PBEsol gives a neutral Ni vacancy (next to 7 Fe and 5 Ni) in NiFe (Fmmm) (32-atom cell) an average outward relaxation of the first-neighbor shell around the defect of -0.026 Å and a maximum displacement of a host atom from its unrelaxed position of 0.079 Å. r2SCAN gives the point defect Al_i^0 in aluminum nitride (N-rich case, periodic cell with 48 atoms) a formation enthalpy of 13.48 eV.